Computed values

When AlIMgSe2 in P2/m, no. 10 is calculated with PBE+D3(BJ), the volume per atom is 27 Å³ per atom.
We ran PET-OMat-S (machine-learned potential) on Ag3Cu3Sn2 in Pm, no. 6 and found that its lowest zone-center optical phonon frequency (negative if imaginary) is 30.37 cm^-1.
We ran optB88-vdW on Fe6NiPt in P4/mmm, no. 123 ((001)-plane biaxial strain: -2%) and found that its near-Fermi-level density of states (DOS, window half-width ≈ 0.2 eV) is 1.000 states/eV per atom, its spin polarization ratio near the Fermi energy is -54.86 % and its maximum site-projected spin moment is 2.617 Bohr magnetons.
When RuSi in F-43m is calculated with WC, the formation energy from the elements is 0.3 eV per atom. When RuSi (phase not stated) is measured, the formation enthalpy is -67 kJ/mol (298 K).
We ran LDA on BeSeTeZn in Pmm2, no. 25 ((100)-plane biaxial strain: +3.6%) and found that its volume per atom is 23 Å³ per atom.
When CoFe2Ni in P-6m2, no. 187 ((11-20)-plane biaxial strain: +2%) is calculated with MS2, the near-Fermi-level density of states (DOS, window half-width ≈ 0.2 eV) is 0.807 states/eV per atom, the average v_F is 3.163 10⁵ m/s, the spin polarization ratio near the Fermi energy is -60.04 % and the maximum site-projected spin moment is 2.568 Bohr magnetons.
We ran LDA on α-SnO in P4/nmm (+1.5% biaxial strain in the (001) plane, other dimensions held) and found that its total energy per atom referenced to zero strain is 4.292 meV per atom and its avg. in-plane stress (+ = tension) is 2.836 GPa.
When siderite (FeCO3) in R-3c (spins alternating (0001) planes) is calculated with rVV10, the magnetic moment is 0.0 Bohr magnetons per atom.